DFT results

## amorphous Al2O3 with 7.2 OH per nm², reaction O-H* + Hf(NMe2)4 → O-Hf(NMe2)3* + HNMe2 (Hf(NMe2)4 = tetrakis(dimethylamido)hafnium) at a full inhibitor layer of acetic acid (bound by AcOH + OH* → C2H3O2* + H2O; 5.4 per nm²), less one molecule per cell,, 1.11 nm² cell
rev-vdW-DF2//r2SCAN+rVV10 results
remark: not checked against measurements; one patch of a glass that a learned potential made; the reference layer relaxed to a lower form; the slab has a lower form
ΔE, separated reactants → separated products: 0.44 eV

## the reaction NCCN* → 2 CN* on Ir(111)
r2SCAN+rVV10//rev-vdW-DF2 results
remark: not checked against measurements
reaction energy relative to isolated adsorbed species, without coadsorbate interactions: -0.72 eV

## a-HfO2 slab with 6.7 surface OH per nm², reaction BuCCH → C6H9* + H* (by C-H scission; BuCCH = 1-hexyne), 1.19 nm² cell
r2SCAN+rVV10 results
remark: not checked against measurements; one patch of a glass that a learned potential made
reaction energy from the separated reactants to the adsorbed products: -0.33 eV

## Si(100)-(2×1), with one Cl on each dimer atom, reaction PH3 → PH2* + H* (opening one of the surface's Si-Si bonds), 1.18 nm² cell
r2SCAN+rVV10 results
remark: not checked against measurements
reaction energy from the separated reactants to the adsorbed products: 0.41 eV